* first intermediate for In-As bond breaking with aqueous HF₂⁻ as the etching species (InAs represented by the In(OH)₂(H₂O)-AsH₂ cluster), 3 further explicit waters, etchant at 1 mol/L, a path on which the metal first binds the new group; at this point: with the bond whole and a new group other than water on the metal: B3LYP-D4/C-PCM angle between the newly bound group and the leaving group at the reaction center 105 °
* the intermediate in the aqueous cleavage of the Ga-O bond of Ga(OH)2(H2O)-OIn(OH)2(H2O) (a cluster model of an oxide of In, Ga, Zn or Sn, such as IGZO or ITO) by F⁻, 3 further explicit waters, etchant at 1 mol/L, a path on which the metal first binds the new group; at this point: with the bond whole and a new group other than water on the metal: B3LYP-D4/C-PCM angle between the newly bound group and the leaving group at the reaction center 176 °